Within PBE0-D3(BJ), the gas-phase reaction SiF3(NHtBu) → SiF3 + NHtBu is found to have an interatomic distance from silicon to the nitrogen atom of the leaving ligand in the reactant of 1.670 angstrom, a total Mayer-Wiberg bond order to the leaving ligand of 0.92, an inverse compliance constant of the breaking bond of 521 N/m, a q_Bader(leaving ligand) in the reactant of -0.73 e and a vertical electronic dissociation energy (unrelaxed fragments) of 475 kJ mol⁻¹.

gaseous SbBr (name: antimony monobromide) was studied in ωB97X-D3(BJ), where its Hirshfeld charge q(Sb) equals 0.16 e, its Hirshfeld charge q(Br) equals -0.16 e, its Hirshfeld ρs(Sb) equals 1.82 and its Hirshfeld ρs(Br) equals 0.18.